ωB97M-V/C-PCM//B3LYP-D4 run on OH⁻-induced Si–Si bond breaking in water at SiH-Si underneath the dimer of the H-passivated Si9 cage mimicking Si(100), 1 M etchant, 3 more waters treated explicitly, associative channel (remark: this method missed its lab check; the change with temperature is unreliable) finished: log10 of the Eyring rate constant per bond (s⁻¹) at 80 °C and 1 M etchant = 4.6